| Crystal | Symmetry | System | Theory | Remark | Result |
|---|---|---|---|---|---|
| triclinic NaPr(SeO4)2 | P-1, no. 2 | Pr-site Zr, in equilibrium with the host's decomposition products | r2SCAN with HSE06 band edges | - | formation energy with Fermi level at valence band top (charge +1) -0.98 eV; formation energy with Fermi level at valence band top (charge 0) 2.73 eV; formation energy with Fermi level at valence band top (charge -1) 5.66 eV |
| hexagonal BaGeTeO6 | P-6c2, no. 188 | O-site N, optimal growth conditions for forming the defect | r2SCAN with HSE06 band edges | - | formation energy with Fermi level at valence band top (charge +1) 2.90 eV; formation energy with Fermi level at valence band top (charge 0) 4.21 eV; formation energy with Fermi level at valence band top (charge -1) 7.12 eV |
| orthorhombic Rb2AgNbS4 | Fddd, no. 70 | vacant Rb site, optimal growth conditions for forming the defect | r2SCAN+rVV10 with HSE06 band edges | further charges may be stable | formation energy with Fermi level at valence band top (charge 0) 1.31 eV; formation energy with Fermi level at valence band top (charge -1) 2.00 eV |
| tetragonal Zr2Pt2GaSb | I-42d, no. 122 | Sb-site Se, optimal growth conditions for forming the defect | r2SCAN with HSE06 band edges | - | formation energy with Fermi level at valence band top (charge +1) 0.60 eV; formation energy with Fermi level at valence band top (charge 0) 1.89 eV |
| orthorhombic Mg4Se3S | Pmn21, no. 31 | Mg-site Al, 2a site, fractional coordinates 0, 0.83, 0.48, growth limit where the defect forms most readily | r2SCAN+rVV10 with HSE06 band edges | further charges may be stable | formation energy with Fermi level at valence band top (charge +1) -2.35 eV; formation energy with Fermi level at valence band top (charge -1) 5.20 eV |
| tetragonal Ag2CdSiTe4 | I-42m, no. 121 | Ag-site Sr, optimal growth conditions for forming the defect | r2SCAN+rVV10 with HSE06 band edges | - | formation energy with Fermi level at valence band top (charge +1) 1.24 eV; formation energy with Fermi level at valence band top (charge 0) 2.34 eV; formation energy with Fermi level at valence band top (charge -1) 3.80 eV |
| Cu3NbSe2S2 | Cmm2 | Se vacancy, in the growth that favours it most | r2SCAN with HSE06 band edges | - | formation energy with Fermi level at valence band top (charge +2) 2.48 eV; formation energy with Fermi level at valence band top (charge +1) 2.18 eV; formation energy with Fermi level at valence band top (charge 0) 3.24 eV; formation energy with Fermi level at valence band top (charge -1) 5.29 eV; formation energy with Fermi level at valence band top (charge -2) 8.04 eV |
| orthorhombic BaLaAgSe2S | Cmcm, no. 63 | vacant La site, optimal growth conditions for forming the defect | r2SCAN+rVV10 with HSE06 band edges | further charges may be stable | formation energy with Fermi level at valence band top (charge +3) 1.85 eV; formation energy with Fermi level at valence band top (charge +2) 2.06 eV; formation energy with Fermi level at valence band top (charge +1) 2.25 eV; formation energy with Fermi level at valence band top (charge -1) 3.00 eV; formation energy with Fermi level at valence band top (charge -2) 4.04 eV; formation energy with Fermi level at valence band top (charge -3) 5.30 eV |
| half-Heusler TiPtGe | - | vacant Pt site, optimal growth conditions for forming the defect | r2SCAN with HSE06 band edges | further charges may be stable | formation energy with Fermi level at valence band top (charge 0) 1.82 eV |
| beta-Si3N4 | P63/m | Ag on Si's site, in the growth that favours it most | r2SCAN with HSE06 band edges | - | formation energy with Fermi level at valence band top (charge +1) 8.54 eV; formation energy with Fermi level at valence band top (charge 0) 8.96 eV; formation energy with Fermi level at valence band top (charge -1) 10.26 eV; formation energy with Fermi level at valence band top (charge -2) 12.49 eV; formation energy with Fermi level at valence band top (charge -3) 15.92 eV |
| monoclinic Ag2ZnSiS4 | Pc, no. 7 | H at an interstitial site, optimal growth conditions for forming the defect | r2SCAN with HSE06 band edges | - | formation energy with Fermi level at valence band top (charge +1) 0.07 eV; formation energy with Fermi level at valence band top (charge 0) 2.78 eV; formation energy with Fermi level at valence band top (charge -1) 3.82 eV |
| tetragonal SrBe2N2 | I4/mcm, no. 140 | Be-site Li, optimal growth conditions for forming the defect | r2SCAN with HSE06 band edges | further charges may be stable | formation energy with Fermi level at valence band top (charge 0) 1.85 eV; formation energy with Fermi level at valence band top (charge -1) 2.86 eV |
| BaMo4O8(PO4)2 | I-42m | interstitial Ba, in the growth that favours it most | r2SCAN with HSE06 band edges | further charges may be stable | formation energy with Fermi level at valence band top (charge +2) 0.07 eV; formation energy with Fermi level at valence band top (charge +1) 2.27 eV |
| BaSrO2 | R-3m | Sr vacancy, in the growth that favours it most | r2SCAN with HSE06 band edges | further charges may be stable | formation energy with Fermi level at valence band top (charge 0) 3.62 eV; formation energy with Fermi level at valence band top (charge -1) 3.86 eV; formation energy with Fermi level at valence band top (charge -2) 4.89 eV |
| orthorhombic MgCd2ZnO4 | Imma, no. 74 | Cd-site Ho, Wyckoff position 4d (0.25, 0.25, 0.75), growth conditions most favorable for the defect | r2SCAN with HSE06 band edges | further charges may be stable | formation energy with Fermi level at valence band top (charge +1) -1.70 eV; formation energy with Fermi level at valence band top (charge 0) 0.21 eV |
| chalcopyrite AgAlS2 | I-42d | Sm on Ag's site, in the growth that favours it most | r2SCAN with HSE06 band edges | - | formation energy with Fermi level at valence band top (charge +2) -0.95 eV; formation energy with Fermi level at valence band top (charge +1) 1.25 eV; formation energy with Fermi level at valence band top (charge 0) 3.99 eV; formation energy with Fermi level at valence band top (charge -1) 7.26 eV; formation energy with Fermi level at valence band top (charge -2) 10.65 eV |
| tetragonal CuMg2GaSe4 | I-42m, no. 121 | Mg-site Li, optimal growth conditions for forming the defect | r2SCAN with HSE06 band edges | further charges may be stable | formation energy with Fermi level at valence band top (charge 0) 0.77 eV; formation energy with Fermi level at valence band top (charge -1) 1.26 eV |
| inverse spinel Zn2SnO4 | Imma, no. 74 | O self-interstitial, optimal growth conditions for forming the defect | r2SCAN with HSE06 band edges | - | formation energy with Fermi level at valence band top (charge +1) 2.08 eV; formation energy with Fermi level at valence band top (charge 0) 3.20 eV; formation energy with Fermi level at valence band top (charge -1) 6.15 eV; formation energy with Fermi level at valence band top (charge -2) 8.97 eV |
| orthorhombic Si2(CN2)N2 | Aea2, no. 41 | C-site B, in equilibrium with the host's decomposition products | r2SCAN with HSE06 band edges | further charges may be stable | formation energy with Fermi level at valence band top (charge 0) 2.48 eV; formation energy with Fermi level at valence band top (charge -1) 4.77 eV |
| cubic Cd7ZnTe8 | F-43m, no. 216 | H at an interstitial site, optimal growth conditions for forming the defect | r2SCAN+rVV10 with HSE06 band edges | - | formation energy with Fermi level at valence band top (charge +1) 1.04 eV; formation energy with Fermi level at valence band top (charge -1) 3.07 eV |
| tetragonal MgHgSe2 | P-4m2, no. 115 | vacant Mg site, optimal growth conditions for forming the defect | r2SCAN+rVV10 with HSE06 band edges | further charges may be stable | formation energy with Fermi level at valence band top (charge +4) 0.97 eV; formation energy with Fermi level at valence band top (charge +2) 0.82 eV; formation energy with Fermi level at valence band top (charge 0) 1.74 eV; formation energy with Fermi level at valence band top (charge -1) 2.44 eV; formation energy with Fermi level at valence band top (charge -2) 3.25 eV |
| tetragonal MgCd2ZnTe4 | I-4, no. 82 | Cd-site Tm, 2c position, (x, y, z) = (0, 0.5, 0.25), growth chemical potentials minimizing the defect's E_form | r2SCAN+rVV10 with HSE06 band edges | further charges may be stable | formation energy with Fermi level at valence band top (charge +1) -0.10 eV; formation energy with Fermi level at valence band top (charge -1) 4.12 eV |
| rhombohedral SnGeTe2 | R3m, no. 160 | vacant Ge site, optimal growth conditions for forming the defect | r2SCAN+rVV10 with HSE06 band edges | Its formation energy is below zero at every Fermi level, so either the crystal takes up this defect in bulk, or a competing phase that would limit it isn't listed | formation energy with Fermi level at valence band top (charge 0) -0.19 eV; formation energy with Fermi level at valence band top (charge -1) -0.18 eV; formation energy with Fermi level at valence band top (charge -2) -0.16 eV |
| BiSnSbO6 | P-31c | Si on Sb's site, in the growth that favours it most | r2SCAN with HSE06 band edges | further charges may be stable | formation energy with Fermi level at valence band top (charge +1) 3.48 eV; formation energy with Fermi level at valence band top (charge 0) 2.55 eV; formation energy with Fermi level at valence band top (charge -1) 3.15 eV |